* rhombohedral BaTiO3 (space group R3m), Ag on Ti's site: HSE06 (remark: less sure for a partly filled d or f shell; the host's gap is unsure) ε(+/-) − Ev 0.77 eV, Ec − ε(+/-) 3.39 eV, ε(-/2-) − Ev 1.25 eV, Ec − ε(-/2-) 2.91 eV, ε(2-/3-) − Ev 1.97 eV, Ec − ε(2-/3-) 2.18 eV
* rhombohedral perovskite AlLaO3, chlorine in an interstitial position (Cl_i): r2SCAN with HSE06 band edges (remark: a lower state may be missing; not converged with the cell's size; r2SCAN misplaces the host's 4f levels; the host's gap may be too narrow; the carriers probably lie mostly on the host's atoms; the guest may have taken a host atom's site) ε(+/-) − Ev 3.07 eV, Ec − ε(+/-) 2.25 eV
* free-standing puckered GeS ML with F at one S site: r2SCAN+rVV10 (remark: the same atoms are lower as another defect; such values missed their lab check) acceptor ionization energy (0/-) 1.28 eV, Ec − ε(0/-) 0.70 eV, position of the 0/-1 defect transition level relative to E_vac -4.05 eV
* zircon (ZrSiO4), nickel-on-silicon substitution (Ni_Si): r2SCAN with HSE06 band edges (remark: less sure for a partly filled d or f shell; the host's gap may be too narrow; this method missed its lab check) ε(+/0) − Ev 1.04 eV, donor ionization energy (+/0) 5.41 eV, acceptor ionization energy (0/-) 1.80 eV, Ec − ε(0/-) 4.65 eV, ε(-/2-) − Ev 3.68 eV, Ec − ε(-/2-) 2.76 eV
* AlN (aluminum nitride), molybdenum-on-aluminum substitution (Mo_Al), total magnetic moment 3 μB for q = 0 and 4 μB for q = -1, metastable configuration at q = 0: DD-r2SCAN acceptor ionization energy (0/-) 4.78 eV, Ec − ε(0/-) 1.87 eV
* hexagonal La2O3, silicon–nitrogen complex (Si_La–N_O), energetically preferred configuration in each charge state: HSE06 (remark: not checked against measurements) ε(2+/0) − Ev 2.07 eV, pressure coefficient of ε(+2/0) − EV 2 meV/GPa, d[EC − ε(+2/0)]/dP 3 meV/GPa
* corundum (Al2O3), yttrium–nitrogen complex (Y_Al–N_O), energetically preferred configuration in each charge state: DD-r2SCAN (remark: the pair may not be bound; not checked against measurements) acceptor ionization energy (0/-) 4.52 eV, pressure coefficient of ε(0/-1) − EV 7 meV/GPa, d[EC − ε(0/-1)]/dP 44 meV/GPa
* CuAu-I ordered GaInAs2, rhenium-on-gallium substitution (Re_Ga), ordered alloy, lowest-energy configuration for each charge state: HSE06 (remark: not checked against measurements) ε(+/0) − Ev 0.43 eV, pressure coefficient of ε(+1/0) − EV -15 meV/GPa, d[EC − ε(+1/0)]/dP 119 meV/GPa
* GaP (gallium phosphide), gold-on-gallium substitution (Au_Ga): HSE06 (remark: spin-orbit coupling matters here, and is left out; may be too deep; less sure for a partly filled d or f shell) acceptor ionization energy (0/-) 0.61 eV, Ec − ε(0/-) 1.65 eV, ε(-/2-) − Ev 1.14 eV, Ec − ε(-/2-) 1.12 eV
* BiSbTe3 (space group P2/m), ruthenium-on-antimony substitution (Ru_Sb), ordered alloy: DD-RSH-CAM + a hydrogenic model with r2SCAN's band mass (remark: an unsure finite-size correction; spin-orbit coupling matters here, and is left out; less sure for a partly filled d or f shell; this method missed its lab check) acceptor ionization energy (0/-) 0.00 eV, Ec − ε(0/-) 0.47 eV
* YAl3N4 (yttrium aluminum nitride) (space group Cm), silicon-on-nitrogen substitution (Si_N), ordered alloy, Wyckoff position 2a, coordinated by 4 Al at an average distance of 2.02 Å: HSE06 (remark: a lower state may be missing; a charge may not be stable; the host's gap may be too narrow; not checked against measurements) ε(4+/3+) − Ev 1.62 eV, Ec − ε(4+/3+) 2.11 eV
* MgZn7Se8 (magnesium zinc selenide) (space group F-43m), gold-on-magnesium substitution (Au_Mg), ordered alloy: HSE06 (remark: spin-orbit coupling matters here, and is left out; less sure for a partly filled d or f shell; the host's gap may be too narrow) ε(+/0) − Ev 0.19 eV, donor ionization energy (+/0) 2.30 eV, acceptor ionization energy (0/-) 0.95 eV, Ec − ε(0/-) 1.54 eV
* As2Se3 (space group C2/m), tantalum in an interstitial position (Ta_i): HSE06 (remark: a lower state may be missing; the guest may have taken a host atom's site; spin-orbit coupling matters here, and is left out; less sure for a partly filled d or f shell; a charge may not be stable; an unsure finite-size correction; this method missed its lab check) ε(5+/3+) − Ev 0.19 eV, Ec − ε(5+/3+) 0.83 eV
* monoclinic Ga2O3, zirconium–calcium complex (Zr_Ga–Ca_Ga), energetically preferred configuration in each charge state: HSEsol (remark: not checked against measurements) ε(+/0) − Ev 0.46 eV, pressure coefficient of ε(+1/0) − EV 12 meV/GPa, d[EC − ε(+1/0)]/dP 33 meV/GPa
* 4H-SiC (space group P63mc), Mg on Si's site next to interstitial C, in its lowest form at each charge: HSE06 (remark: not checked against measurements) acceptor ionization energy (0/-) 1.84 eV, pressure coefficient of ε(0/-1) − EV 2 meV/GPa, d[EC − ε(0/-1)]/dP 0 meV/GPa
* MgO (magnesium oxide), nitrogen-on-oxygen substitution (N_O), net magnetization 1 μB (q = +4), 0 μB (q = +3): DD-r2SCAN (remark: it has rearranged away from the named sites; an unsure charge correction) ε(4+/3+) − Ev 1.29 eV, Ec − ε(4+/3+) 7.34 eV
* Co on Mo's site beside an adatom of H in free-standing monolayer 2H-MoS2: dielectric-dependent range-separated hybrid r2SCAN (remark: such values missed their lab check) acceptor ionization energy (0/-) 1.82 eV, Ec − ε(0/-) 0.93 eV, position of the 0/-1 defect transition level relative to E_vac -4.84 eV, ε(-/2-) − Ev 2.80 eV, Ec − ε(-/2-) -0.05 eV, position of the -1/-2 defect transition level relative to E_vac -3.86 eV
* Mg3CdTe4 (magnesium cadmium telluride) (space group P-43m), chromium-on-magnesium substitution (Cr_Mg), ordered alloy: r2SCAN+rVV10 with HSE06 band edges (remark: spin-orbit coupling matters here, and is left out; less sure for a partly filled d or f shell; a charge may not be stable; the host's gap may be too narrow; this method missed its lab check) ε(2+/+) − Ev 0.03 eV, Ec − ε(2+/+) 2.73 eV
* Pb on Ga's site in free-standing monolayer GaSe: r2SCAN+rVV10 (remark: such values missed their lab check) ε(+/0) − Ev 1.18 eV, donor ionization energy (+/0) 1.41 eV, position of the +1/0 defect transition level relative to E_vac -4.90 eV, acceptor ionization energy (0/-) 1.85 eV, Ec − ε(0/-) 0.74 eV, position of the 0/-1 defect transition level relative to E_vac -4.23 eV
* rock-salt PbSe, arsenic-on-selenium substitution (As_Se): DD-RSH-CAM + a hydrogenic model with r2SCAN's band mass (remark: spin-orbit coupling matters here, and is left out; this method missed its lab check) acceptor ionization energy (0/-) 0.00 eV, Ec − ε(0/-) 0.54 eV
* GaAs (gallium arsenide), vacancy–nitrogen complex (Va_Ga–N_As), energetically preferred configuration in each charge state: DD-r2SCAN ε(2-/3-) − Ev 0.69 eV, pressure coefficient of ε(-2/-3) − EV -2 meV/GPa, d[EC − ε(-2/-3)]/dP 116 meV/GPa
* monoclinic ZrO2 (space group P21/c), interstitial O, net spin 0 μB at charge +2 and 1 μB at charge +1: HSE06 (remark: one charge is never the lowest (negative U)) ε(2+/+) − Ev 1.03 eV, Ec − ε(2+/+) 4.26 eV
* MgZnSe2 (magnesium zinc selenide) (space group P-4m2), bromine-on-selenium substitution (Br_Se), ordered alloy: DD-RSH-CAM + a hydrogenic model with r2SCAN's band mass (remark: this method missed its lab check) ε(+/0) − Ev 3.71 eV, donor ionization energy (+/0) 0.04 eV
* GaAlSb2 (gallium aluminum antimonide) (space group P-4m2), tin-on-aluminum substitution (Sn_Al), ordered alloy: HSE06 + a hydrogenic model with r2SCAN's band mass (remark: spin-orbit coupling matters here, and is left out; not converged with the cell's size; this method missed its lab check) ε(+/0) − Ev 1.08 eV, donor ionization energy (+/0) 0.01 eV
* alpha-quartz SiO2 (space group P3221), interstitial B, net spin 1 μB at charge +2 and 0 μB at charge +1, in a metastable form at charge +1: HSE06 (remark: one charge is never the lowest (negative U)) ε(2+/+) − Ev 3.65 eV, Ec − ε(2+/+) 4.17 eV
* Al4Sb3As (space group P-43m), copper-on-aluminum substitution (Cu_Al), ordered alloy: r2SCAN+rVV10 with HSE06 band edges + a polaron self-interaction correction (remark: spin-orbit coupling matters here, and is left out; less sure for a partly filled d or f shell; may be too deep; a charge may not be stable; this method missed its lab check) ε(-/2-) − Ev 0.97 eV, Ec − ε(-/2-) 0.45 eV
* zircon-type HfSiO4, nitrogen–nitrogen complex (N_O–N_O), energetically preferred configuration in each charge state: r2SCAN (remark: the pair may not be bound; its two charges lie on unlike sites or axes; not checked against measurements) ε(0/2-) − Ev 2.52 eV, pressure coefficient of ε(0/-2) − EV 17 meV/GPa, d[EC − ε(0/-2)]/dP 8 meV/GPa
* Ge4SeS3 (space group P-1), Ga on Ge's site, an ordered alloy, on the 2i site with 3 S neighbours at a mean 2.44 Å: DD-RSH-CAM (remark: a charge may not be stable; this method missed its lab check) ε(+/0) − Ev 0.37 eV, donor ionization energy (+/0) 1.20 eV, acceptor ionization energy (0/-) 0.57 eV, Ec − ε(0/-) 1.00 eV
* Y_i in a-SiOCN:H (11% H), most stable site in each amorphous cell, cell-averaged: PBEsol on r2SCAN geometries (remark: not checked against measurements; the glass is a bond-switching model) ε(3+/+) − Ev 0.76 eV
* InSb (indium antimonide), gold-on-indium substitution (Au_In): r2SCAN+rVV10 with HSE06 band edges (remark: an unsure finite-size correction; spin-orbit coupling matters here, and is left out; less sure for a partly filled d or f shell; a charge may not be stable; this method missed its lab check) ε(-/2-) − Ev 0.36 eV, Ec − ε(-/2-) 0.00 eV [experiment: InSb (F-43m): defect level above the valence band = 0.066 eV (for Au, double acceptor, deeper level), defect level above the valence band = 0.066 eV (for Au, acceptor, second level, photoconductivity)]
* GaAl3P4 (space group P-43m), H on P's site, an ordered alloy: G0W0@r2SCAN + r2SCAN relaxation energies (remark: a charge may not be stable; not converged with the cell's size; not checked against measurements) acceptor ionization energy (0/-) 2.39 eV, ε(-/2-) − Ev 2.42 eV
* ZnO (zinc oxide), vacancy–indium complex (Va_Zn–In_Zn), energetically preferred configuration in each charge state: HSE06 (remark: not checked against measurements) ε(+/0) − Ev 0.48 eV, pressure coefficient of ε(+1/0) − EV -22 meV/GPa, d[EC − ε(+1/0)]/dP 38 meV/GPa